tetragonal La$_5$PdSe$_8$ (I$\bar{4}$) was studied in r²SCAN+rVV10, where its formation energy per atom equals -2.05 eV atom⁻¹.
orthorhombic ErMn$_2$ (Cmcm) was studied in r²SCAN, where its formation energy per atom equals -0.11 eV atom⁻¹.
NbVRh (Imma) was studied in r²SCAN, where its formation energy per atom equals -0.36 eV atom⁻¹.
Sc2Pd2Al3 (C2/m) was studied in r²SCAN, where its formation energy per atom equals -0.81 eV atom⁻¹.
orthorhombic Sr$_3$Ge$_5$ (Cmcm) was studied in r²SCAN, where its formation energy per atom equals -0.57 eV atom⁻¹.
Within r²SCAN+rVV10, triclinic C$_{20}$H$_{32}$Cl$_9$In$_3$P$_4$ (P1) is found to have a formation energy per atom of -0.35 eV atom⁻¹.
orthorhombic YZr$_2$Pb (Cmcm) was studied in r²SCAN, where its formation energy per atom equals -0.45 eV atom⁻¹.
Within r²SCAN+U+rVV10, monoclinic MnFe$_2$Br$_8$ (C2/m) is found to have a formation energy per atom of -0.78 eV atom⁻¹.
Within r²SCAN+rVV10, tetragonal K$_2$CaEuSb$_2$ (P$\bar{4}$m2) is found to have a formation energy per atom of -0.93 eV atom⁻¹.
tetragonal Ba$_2$PdAu$_3$Sb$_4$ (P$\bar{4}$m2) was studied in r²SCAN+rVV10, where its formation energy per atom equals -0.70 eV atom⁻¹.
rhombohedral RbIn$_2$NpI$_6$ (R3) was studied in r²SCAN+U, where its formation energy per atom equals -1.12 eV atom⁻¹.
orthorhombic GaAlS$_3$ (Pnma) was studied in r²SCAN, where its formation energy per atom equals -1.03 eV atom⁻¹.
triclinic C$_{12}$H$_{26}$N$_2$O$_{10}$ (P$\bar{1}$) was studied in r²SCAN+rVV10, where its formation energy per atom equals -0.59 eV atom⁻¹.
Within r²SCAN, Ni2PdSi2 (C2/m) is found to have a formation energy per atom of -0.48 eV atom⁻¹.
Ba6AgAu2 (Pnnm) was studied in r²SCAN, where its formation energy per atom equals -0.42 eV atom⁻¹.
tetragonal VPd$_9$Al$_2$ (P4/mmm) was studied in r²SCAN, where its formation energy per atom equals -0.51 eV atom⁻¹.
Ca3PtSn5 (P-62m) was studied in r²SCAN, where its formation energy per atom equals -0.65 eV atom⁻¹.
orthorhombic Ni$_6$GaAl$_5$ (Cmmm) was studied in r²SCAN, where its formation energy per atom equals -0.62 eV atom⁻¹.
VSb (Pnma) was studied in r²SCAN, where its formation energy per atom equals -0.26 eV atom⁻¹.
Within r²SCAN, Na3Pu2ZrS6 (C2/m) is found to have a formation energy per atom of -1.86 eV atom⁻¹.
MgIrZnSi (P63mc) was studied in r²SCAN, where its formation energy per atom equals -0.58 eV atom⁻¹.
rhombohedral Sr$_2$Mg$_3$Au$_6$ (R$\bar{3}$c) was studied in r²SCAN, where its formation energy per atom equals -0.66 eV atom⁻¹.
Within r²SCAN, hexagonal YIr$_6$Si$_4$ (P$\bar{6}$m2) is found to have a formation energy per atom of -0.92 eV atom⁻¹.
orthorhombic HfMoGe (Pnma) was studied in r²SCAN, where its formation energy per atom equals -0.59 eV atom⁻¹.